compound; space group; system; functional; result
TiPd2; I4/mmm; +1.5% uniaxial strain along [100]; TASK; "electronic density of states near the Fermi level (within about 0.2 eV) 0.540 states/eV per atom; mean carrier speed at the Fermi energy 3.922 10⁵ m/s"
LuLi4; I4/m; -; r²SCAN+rVV10; electronic density of states near the Fermi level (within about 0.2 eV) 0.581 states/eV per atom
ScBi; Pm-3m; -; DFT (LDA); electronic density of states near the Fermi level (within about 0.2 eV) 1.459 states/eV per atom
AuCu4In3; P3m1; -; DFT (PBEsol); electronic density of states near the Fermi level (within about 0.2 eV) 0.337 states/eV per atom